DFT results

Ca4Ir6O19 (I23); r2SCAN; DOS(E_F) (with SOC) 0.29 per eV per atom
BiPtY4 (P21/m); r2SCAN; DOS(E_F) (with SOC) 0.54 per eV per atom
Bi3Ca2Sr3 (P63/mcm); r²SCAN+rVV10; DOS(E_F) (with SOC) 0.02 per eV per atom
IrBa6N (C2/m); r²SCAN+rVV10; DOS(E_F) (with SOC) 0.57 per eV per atom